Computed values

MnPdCo2 (P4mm), +0.75% uniaxial strain along [001]
functional: PBE
a-axis length: 2.779 Å
c lattice constant: 13.19 Å
mass per unit volume: 9.103 g/cc
⟨d_NN⟩: 2.519 Å
min. Co–1NN distance: 2.415 Å
longest Co bond length in the first coordination shell: 2.948 Å

In4PAs3 (Amm2)
functional: r2SCAN+rVV10
bulk modulus B: 63 GPa

FePt2Ni9 (Cmmm), +4.5% biaxial strain in the (001) plane, other dimensions held
functional: SevenNet-0 (machine-learned potential)
strain energy per atom: 58.05 meV per atom
average in-plane stress (tensile positive): 15.63 GPa

PbSe (Cmcm)
functional: LAK
remark: doubtful: it includes the strain energy of another functional's geometry
formation energy from the elements: -0.62 eV/atom
observed: PbSe (Fm-3m): formation enthalpy = -0.5334 eV/atom